First-principles data

formula  symmetry  system  theory  remark  result
PtAu3  P4/mmm  -  PBEsol  -  lowest zone-centre optic mode frequency (negative when imaginary) 62.41 cm^-1
Ta2YSi2C  P4/mmm, no. 123  -  PBEsol  without LO-TO splitting  highest optical phonon frequency at Γ 681 cm^-1
AlNbHf2C4  Pmmm, no. 47  -  r2SCAN  -  mass per unit volume 9.389 g/cm3; average distance from each atom to its closest neighbor 2.244 angstrom; cell length a 3.216 angstrom; b 4.488 angstrom; unit cell dimension c 6.431 angstrom; mean bond length between the Nb site and its 6 nearest neighbours 2.249 angstrom
Ti4SiCN2  Pmm2, no. 25  with the lattice vectors of Mo4SiCN2  PBEsol  -  average distance from each atom to its closest neighbor 2.131 angstrom; mean bond length between the Ti site and its 6 nearest neighbours 2.236 angstrom
Zn3Be3S5Se  P3m1, no. 156  +2% (0001) biaxial strain  PBEsol  -  cell volume per atom 18 Å³ per atom
B2PSb  R3m, no. 160  uniaxial strain ∥ [0001]: +0.5%  PBEsol  without LO-TO splitting  highest optical phonon frequency at Γ 772 cm^-1
BaSrNi2O6  Fm-3m  -  HSE06  doubtful  E_f -1.5 eV atom⁻¹
InGaZnSc  Pmmm, no. 47  -  MACE-MPA-0 (machine-learned potential)  -  E_f -0.4 eV atom⁻¹
Cd2MgSe3  Cmc21, no. 36  ε_biax = +2% in the (001) plane, all other strains zero  PBEsol  without LO-TO splitting  highest optical phonon frequency at Γ 257 cm^-1
L10 NiFe  P4/mmm  +1.5% biaxial strain in the (110) plane, other dimensions held  EAM (force field)  -  energy relative to the unstrained structure 10.12 meV atom⁻¹; mean biaxial stress (tension positive) 9.597 GPa
Sr3MgN  Pm-3m  -  r2SCAN+D3(BJ)  -  E_f -0.4 eV atom⁻¹
platinum diantimonide  Pnnm, no. 58  -  LDA (VWN)  -  density of electronic states g(E) within roughly 0.2 eV on either side of the Fermi level 0.254 states/eV per atom